First-principles data

## zavaritskite (bismuth oxyfluoride), (101) surface plane, top layer F, then O
r2SCAN meta-GGA results
occupied surface-state level above the bulk VBM: 0.19 eV
tensile surface stress τ averaged over in-plane directions: -0.6 N/m

## Y4Si2O7S3 (#141), (001) surface plane, top layer a half layer of S, then 4 O, from the bulk band edges
HSE06 hybrid DFT results
E_vac − E_CBM: 3.1 eV